DFT results

r²SCAN+rVV10 gives wurtzite AlN with Er on 41.7% of the cation sites (stress-free, one quasi-random Al28Er20N48 cell, single domain) (remark: not checked against measurements) a piezoelectric tensor element e33 of 2.23 C/m², a piezoelectric tensor element e31 of -0.74 C/m², a piezoelectric tensor element e15 of -0.35 C/m² and an effective piezoelectric stress coefficient e31,f of a clamped film of -2.14 C/m².
HSE predicts that wurtzite AlN co-doped with Be (12.5% of cation sites) and Ge (12.5% of cation sites) (fully relaxed, single Al36Be6Ge6N48 SQS, single domain) (remark: not checked against measurements) has a piezoelectric tensor element e33 of 1.29 C/m², a piezoelectric tensor element e31 of -0.50 C/m², a piezoelectric tensor element e15 of -0.27 C/m² and an effective piezoelectric stress coefficient e31,f of a clamped film of -0.86 C/m².
r²SCAN+rVV10 gives wurtzite AlN co-doped with Zn (8.33% of cation sites) and Hf (8.33% of cation sites) (single-domain (0001) epitaxial film, 0% biaxial strain, alloy modeled by one Al40Zn4Hf4N48 SQS) (remark: not checked against measurements) a piezoelectric tensor element e33 of 1.76 C/m², a piezoelectric tensor element e31 of -0.66 C/m², a piezoelectric tensor element e15 of -0.31 C/m² and an effective piezoelectric stress coefficient e31,f of a clamped film of -1.30 C/m².
HSE gives wurtzite ZnO alloyed with Cd at 50% of the cation sites (fully relaxed, single Zn24Cd24O48 SQS, single domain) (remark: not checked against measurements) a piezoelectric tensor element e33 of 1.34 C/m², a piezoelectric tensor element e31 of -0.56 C/m², a piezoelectric tensor element e15 of -0.44 C/m² and an effective piezoelectric stress coefficient e31,f of a clamped film of -1.37 C/m².
r²SCAN gives polar orthorhombic (Pca21) HfO2 with Y on 6.25% of the cation sites, compensating vacancies on 1.56% of the O sites and uncompensated vacancies on 1.56% of the O sites (stress-free, one quasi-random Hf30Y2O62 cell, single domain, axis 1 the long one and 3 along the polarization as counted from fluorite) (remark: not checked against measurements) a piezoelectric tensor element e33 of -1.27 C/m², a piezoelectric tensor element e31 of -1.46 C/m², a piezoelectric tensor element e32 of -1.30 C/m², a piezoelectric tensor element e15 of -0.22 C/m² and a piezoelectric tensor element e24 of 0.63 C/m².
r²SCAN+rVV10 gives the polar Pca2₁ phase of Hf0.5Zr0.5O2 with 6.25 cat.% Ce (stress-free, one Hf15Zr15Ce2O64 SQS, monodomain, 1 = long axis, 3 = polarization direction with fluorite as the nonpolar reference) (remark: not checked against measurements) a piezoelectric tensor element e33 of -1.61 C/m², a piezoelectric tensor element e31 of -1.58 C/m², a piezoelectric tensor element e32 of -1.68 C/m², a piezoelectric tensor element e15 of -0.21 C/m² and a piezoelectric tensor element e24 of 0.68 C/m².
DFT-LDA gives polar o-ZrO2 with 3.12% of the cations replaced by Sr and 1.56% of the O sites left vacant as compensation ((111) thin film under -3% epitaxial strain, equal biaxial, one Zr31SrO63 SQS supercell, single-domain, Cartesian 1 along the longest lattice vector of the polar cell, 3 along +P with fluorite as the zero of polarization) (remark: not checked against measurements) a piezoelectric tensor element e33 of -3.56 C/m², a piezoelectric tensor element e31 of -0.94 C/m², a piezoelectric tensor element e32 of -2.68 C/m², a piezoelectric tensor element e15 of -0.06 C/m² and a piezoelectric tensor element e24 of 0.77 C/m².
DFT-LDA gives Be/O co-substituted wurtzite Al0.67Sc0.33N (4.17% of cation sites Be, 4.17% of anion sites O) (fully relaxed, single Al30Sc16Be2N46O2 SQS, single domain) (remark: not checked against measurements) a piezoelectric tensor element e33 of 3.03 C/m², a piezoelectric tensor element e31 of -0.67 C/m², a piezoelectric tensor element e15 of -0.22 C/m² and an effective piezoelectric stress coefficient e31,f of a clamped film of -2.88 C/m².
r²SCAN+rVV10 gives wurtzite Al0.75Sc0.25N co-doped with Ca (8.33% of cation sites) and Hf (8.33% of cation sites) (fully relaxed, single Al28Sc12Hf4Ca4N48 SQS, single domain) (remark: not checked against measurements) a piezoelectric tensor element e33 of 2.62 C/m², a piezoelectric tensor element e31 of -0.74 C/m², a piezoelectric tensor element e15 of -0.27 C/m² and an effective piezoelectric stress coefficient e31,f of a clamped film of -2.53 C/m².
r²SCAN predicts that wurtzite GaN alloyed with Sc at 37.5% of the cation sites (fully relaxed, single Ga30Sc18N48 SQS, single domain) (remark: not checked against measurements) has a piezoelectric tensor element e33 of 1.72 C/m², a piezoelectric tensor element e31 of -0.52 C/m², a piezoelectric tensor element e15 of -0.23 C/m² and an effective piezoelectric stress coefficient e31,f of a clamped film of -1.49 C/m².
DFT-LDA gives wurtzite GaN co-doped with Ca (8.33% of cation sites) and Hf (8.33% of cation sites) (fully relaxed, single Ga40Ca4Hf4N48 SQS, single domain) (remark: not checked against measurements) a piezoelectric tensor element e33 of 1.17 C/m², a piezoelectric tensor element e31 of -0.50 C/m², a piezoelectric tensor element e15 of -0.34 C/m² and an effective piezoelectric stress coefficient e31,f of a clamped film of -0.94 C/m².
GGA-PBEsol predicts that polar orthorhombic ZrO2 (S.G. 29, Pca21), 3.12% O site vacancies, uncompensated ((111) film, biaxial misfit strain 0%, Zr32O62 computational cell, one domain, axis 1 longest, P defined relative to fluorite and pointing along axis 3) (remark: not checked against measurements) has a piezoelectric tensor element e33 of -1.92 C/m², a piezoelectric tensor element e31 of -1.35 C/m², a piezoelectric tensor element e32 of -1.72 C/m², a piezoelectric tensor element e15 of -0.23 C/m² and a piezoelectric tensor element e24 of 0.76 C/m².
HSE predicts that wurtzite Al0.83Sc0.17N with In on 8.33% of the cation sites (stress-free, one quasi-random Al36Sc8In4N48 cell, single domain) (remark: not checked against measurements) has a piezoelectric tensor element e33 of 1.84 C/m², a piezoelectric tensor element e31 of -0.65 C/m², a piezoelectric tensor element e15 of -0.31 C/m² and an effective piezoelectric stress coefficient e31,f of a clamped film of -1.45 C/m².
r²SCAN+rVV10 gives wurtzite GaN alloyed with La at 16.7% of the cation sites (single-domain (0001) epitaxial film, -1% biaxial strain, alloy modeled by one Ga40La8N48 SQS) (remark: not checked against measurements) a piezoelectric tensor element e33 of 0.78 C/m², a piezoelectric tensor element e31 of -0.60 C/m², a piezoelectric tensor element e15 of -0.54 C/m² and an effective piezoelectric stress coefficient e31,f of a clamped film of -0.88 C/m².
GGA-PBEsol gives wurtzite AlN co-doped with Mg (6.25% of cation sites) and W (2.08% of cation sites) (fully relaxed, single Al44Mg3WN48 SQS, single domain) (remark: not checked against measurements) a piezoelectric tensor element e33 of 1.75 C/m², a piezoelectric tensor element e31 of -0.65 C/m², a piezoelectric tensor element e15 of -0.32 C/m² and an effective piezoelectric stress coefficient e31,f of a clamped film of -1.26 C/m².
DFT-LDA predicts that polar o-Hf0.5Zr0.5O2 with 12.5% of the cations replaced by Ga and 3.12% of the O sites left vacant as compensation ((111) thin film under 0% epitaxial strain, equal biaxial, one Hf14Zr14Ga4O62 SQS supercell, single-domain, Cartesian 1 along the longest lattice vector of the polar cell, 3 along +P with fluorite as the zero of polarization) (remark: not checked against measurements) has a piezoelectric tensor element e33 of -1.48 C/m², a piezoelectric tensor element e31 of -1.15 C/m², a piezoelectric tensor element e32 of -1.77 C/m², a piezoelectric tensor element e15 of -0.07 C/m² and a piezoelectric tensor element e24 of 0.73 C/m².
HSE predicts that polar orthorhombic (Pca21) ZrO2 with Ge on 12.5% of the cation sites, with the dopants clustered on neighbouring sites (stress-free, Zr28Ge4O64 cell, single domain, axis 1 the long one and 3 along the polarization as counted from fluorite) (remark: not checked against measurements) has a piezoelectric tensor element e33 of -1.88 C/m², a piezoelectric tensor element e31 of -2.40 C/m², a piezoelectric tensor element e32 of -1.70 C/m², a piezoelectric tensor element e15 of -0.51 C/m² and a piezoelectric tensor element e24 of 0.51 C/m².
GGA-PBEsol gives polar orthorhombic ZrO2 (S.G. 29, Pca21), 1.56% O site vacancies, uncompensated ((001) film, biaxial misfit strain +2%, Zr32O63 computational cell, one domain, axis 1 longest, P defined relative to fluorite and pointing along axis 3) (remark: not checked against measurements) a piezoelectric tensor element e33 of -2.35 C/m², a piezoelectric tensor element e31 of -2.65 C/m², a piezoelectric tensor element e32 of -2.07 C/m², a piezoelectric tensor element e15 of -0.52 C/m² and a piezoelectric tensor element e24 of 0.62 C/m².
r²SCAN gives polar orthorhombic (Pca21) Hf0.5Zr0.5O2 with Gd on 6.25% of the cation sites and compensating vacancies on 1.56% of the O sites ((111) film at -2% biaxial strain, one quasi-random Hf15Zr15Gd2O63 cell, single domain, axis 1 the long one and 3 along the polarization as counted from fluorite) (remark: not checked against measurements) a piezoelectric tensor element e33 of -1.63 C/m², a piezoelectric tensor element e31 of -1.07 C/m², a piezoelectric tensor element e32 of -1.65 C/m², a piezoelectric tensor element e15 of -0.15 C/m² and a piezoelectric tensor element e24 of 0.74 C/m².
r²SCAN+rVV10 gives wurtzite Al0.75Sc0.25N doped with Zr (6.25% of cation sites), charge-compensated by cation vacancies (2.08% of cation sites) (single-domain (0001) epitaxial film, -3% biaxial strain, alloy modeled by one Al32Sc12Zr3N48 SQS) (remark: not checked against measurements) a piezoelectric tensor element e33 of 1.86 C/m², a piezoelectric tensor element e31 of -0.77 C/m², a piezoelectric tensor element e15 of -0.46 C/m² and an effective piezoelectric stress coefficient e31,f of a clamped film of -1.70 C/m².
DFT-LDA gives wurtzite-structure ZnO alloyed with Mg at 50% cation-site occupancy, Mg atoms filling entire columns along c (no external stress, supercell composition Zn24Mg24O48, one polar domain) (remark: not checked against measurements) a piezoelectric tensor element e33 of 1.52 C/m², a piezoelectric tensor element e31 of -0.67 C/m², a piezoelectric tensor element e15 of -0.48 C/m² and an effective piezoelectric stress coefficient e31,f of a clamped film of -1.55 C/m².
r²SCAN+rVV10 gives polar o-ZrO2 with 6.25% of the cations replaced by In and 1.56% of the O sites left vacant as compensation ((111) thin film under +2% epitaxial strain, equal biaxial, one Zr30In2O63 SQS supercell, single-domain, Cartesian 1 along the longest lattice vector of the polar cell, 3 along +P with fluorite as the zero of polarization) (remark: not checked against measurements) a piezoelectric tensor element e33 of -1.41 C/m², a piezoelectric tensor element e31 of -2.29 C/m², a piezoelectric tensor element e32 of -1.98 C/m², a piezoelectric tensor element e15 of -0.29 C/m² and a piezoelectric tensor element e24 of 0.70 C/m².
GGA-PBEsol gives wurtzite GaN alloyed with Sb at 16.7% of the cation sites (fully relaxed, single Ga40Sb8N48 SQS, single domain) (remark: not checked against measurements; the gap is narrow, which makes responses unsure) a piezoelectric tensor element e33 of 0.09 C/m², a piezoelectric tensor element e31 of -0.05 C/m², a piezoelectric tensor element e15 of -0.26 C/m² and an effective piezoelectric stress coefficient e31,f of a clamped film of -0.08 C/m².
DFT-LDA gives wurtzite Al0.75Sc0.25N with B on 8.33% of the cation sites ((0001) film at -1% biaxial strain, one quasi-random Al32Sc12B4N48 cell, single domain) (remark: not checked against measurements) a piezoelectric tensor element e33 of 2.22 C/m², a piezoelectric tensor element e31 of -0.62 C/m², a piezoelectric tensor element e15 of -0.35 C/m² and an effective piezoelectric stress coefficient e31,f of a clamped film of -1.76 C/m².